Crystal	Space group	Method	Bulk modulus [GPa]	experimental value
LaCuZn2	Cmcm	PBE	67	-
ScNi	Pnma	r2SCAN	101	-
NaAl(CO3)2	R-3c	r2SCAN	80	-
KCuO2	Cmcm	r²SCAN+rVV10	43	-
PbTiO3	Fd-3m	PBE	138	PbTiO3 (tetragonal perovskite, P4mm): bulk modulus = 82.4 GPa (powder, 298 K, Birch-Murnaghan fit, K0' fixed at 4, diamond-anvil X-ray diffraction)
Ru3Pd	P63/mmc	r2SCAN	284	-
NbCoB2	Pnma	PBE	283	-
NaBe2AlO4	P-3m1	r2SCAN	178	-